- BaPbHf2O6 (space group Imm2): GGA-PBEsol compression modulus 148 GPa
- MgPt5 (space group Cmmm): MACE-MPA-0 (machine-learned potential) compression modulus 200 GPa
- TiSi2Se6 (space group P-31m): MACE-MPA-0 (machine-learned potential) compression modulus 73 GPa
- Pd3PtPb4 (space group Pm): PET-MAD-S 1.6 (machine-learned potential) compression modulus 82 GPa
- Ga6N2Sb3As (space group P1): GGA-PBEsol compression modulus 72 GPa
- Ga5P2AsSb2 (space group R3m): MACE-MPA-0 (machine-learned potential) compression modulus 60 GPa
- La2Cu2GeZn (space group P-6m2): PET-OMat-S (machine-learned potential) (remark: doubtful: the cell is unstable against strain in DFT) compression modulus 66 GPa
- Cd4SSeTe2 (space group P3m1): Stillinger-Weber (force field) compression modulus 48 GPa
- Ba2Cu2In (space group Immm): GGA-PBEsol compression modulus 37 GPa
- ZnWF6 (space group P312): DFT-LDA compression modulus 76 GPa
- K2Na2SeTe (space group P4mm): PET-OMat-S (machine-learned potential) compression modulus 18 GPa
- Zn2AlBiO6 (space group R3): SevenNet-l3i5 (machine-learned potential) compression modulus 166 GPa